Calculated properties

tetragonal BaTiO3; r2SCAN meta-GGA; formation energy -3.41 eV per atom; vs lab value: formation enthalpy = -1653 kJ/mol, or -3.4266 eV/atom (298 K)
V-W-Mo compound VW2Mo2 (C2/m); r2SCAN meta-GGA; formation energy -0.08 eV per atom
La2MgMnO6 (lanthanum magnesium manganese oxide) (P2_1/c); r2SCAN meta-GGA; formation energy -3.19 eV per atom
Ga4SnSb2Te (I-4); r2SCAN+rVV10; formation energy -0.18 eV per atom
AgCu2SbSe4 (I-4); r2SCAN meta-GGA; formation energy -0.20 eV per atom
Mg2In2Te5 (P-3m1); r2SCAN+rVV10; formation energy -0.68 eV per atom
Sc3Ti2N4 (scandium titanium nitride) (C2/m); r2SCAN meta-GGA; formation energy -1.90 eV per atom
Zr6Co16Ge7 (Fm-3m); r2SCAN meta-GGA; formation energy -0.40 eV per atom